Computed values

Within GGA-PBEsol, a (100) slab of TiTaCu (P4/nmm) (8.0 Å film) is found to have a density of states within about 0.2 eV of the Fermi level of 0.956 states/eV per atom.

Within HSE, a (100) slab of Mg5Se4Te (I-4m2) (6.4 Å film) is found to have an electron affinity of 3.03 eV.

Within vdW-DF3-opt1, a (101) slab of scheelite hafnium germanate (4.4 Å film) is found to have a calculated band gap of 3.47 eV.

A (100) slab of Mn2ZrGe2 (I4/mmm) (5.6 Å film) was studied in r²SCAN, where its mean distance to the nearest neighbour equals 2.550 Å, its distance between the film's outermost nuclei equals 4.299 Å and its shortest distance between two atoms equals 2.395 Å.

Tin at the bismuth position (Sn_Bi) in orthorhombic bismuth chromite (1 in 8) was studied in r²SCAN (remark: not the ground state), where its calculated gap between filled and empty levels equals 0.494 eV.

Within HSE, the (11-20) surface of La3P2S (P-3m1) (4.2 Å film) is found to have a calculated band gap of 0.00 eV.

Within GGA-PBEsol, a neutral arsenic monovacancy (V_As) (site 2 of 2) in La6As3TeSe2 (P-1) (36-atom cell, from the pure elements) is found to have a formation energy of 3.96 eV.

Within GGA-PBEsol, a (11-20) film of Au2InSn (about 8 Å thick (on the ordered crystal's own axes)) is found to have a lattice constant a of 6.775 Å, a lattice constant b of 7.132 Å, a mean distance to the nearest neighbour of 2.750 Å and a height between the outermost atoms of 5.400 Å.

A (10-10) slab of CaAg2In (P63/mmc) (4.1 Å film) was studied in WC (remark: doubtful), where its density of states within about 0.2 eV of the Fermi level equals 0.468 states/eV per atom.

Within rVV10, zirconium at the tungsten position (Zr_W) in 2H-tungsten disulfide (P63/mmc) (1 in 8) (remark: doubtful) is found to have a net spin moment of the cell of 0.295 μB and a largest spin moment on one atom of 0.044 μB.

Within MACE-MPA-0 (machine-learned potential), a (100) slab of Ir3Rh (I4/mmm) (3.8 Å film) is found to have a surface energy of 2.56 J/m2.

The (100) surface of Ag8P (I4/mmm) (8.6 Å film) was studied in r²SCAN, where its mean distance to the nearest neighbour equals 2.739 Å, its distance between the film's outermost nuclei equals 7.052 Å and its shortest distance between two atoms equals 2.568 Å.

Within GGA-PBEsol, nitrogen at the carbon position (N_C) (site 2 of 2) in Lu4B3C4 (P2/m) (1 in 16) is found to have a substitution energy of -2.58 eV.

A neutral interstitial copper atom (Cu_i) in MgPt3O8 (R-3m) (48-atom cell) was studied in r²SCAN+D3(BJ), where its largest shift of a host atom equals 1.394 Å.

A neutral tin monovacancy (V_Sn) (site 2 of 3) in Sn3Ge7Si6 (Cm) (32-atom cell) was studied in EV93, where its density of states within about 0.4 eV of the Fermi level equals 0.162 states/eV per atom.

Ba2MgCd (P4/mmm) was studied in DFT-LDA, where its calculated band gap equals 0.00 eV.